Compound	Symmetry	Method	Remark	Formation energy [eV per atom]
BaSb	P6̄2m	optB86b-vdW	doubtful: it includes the strain energy of another functional's geometry	-1.0
AgY4Ga3	P4/mmm	MS2	doubtful: it includes the strain energy of another functional's geometry	-0.6
CaTiF₆	Fm3̄m	DFT-LDA	-	-3.8
NiCu₂Zn	P4/mmm	r2SCAN+rVV10	-	-0.1
MgCd₂S₂Te	P3m1	HSE06 hybrid DFT	-	-0.9
ordered Rb₂Te₀.₅Se₀.₅S₂	Cm	r2SCAN+D3(BJ)	doubtful: it includes the strain energy of another functional's geometry	-1.0
PdCu₇	Fm3̄m	r2SCAN meta-GGA	-	0.0
NaKAuAs	Ama2	SCAN+rVV10	-	-0.6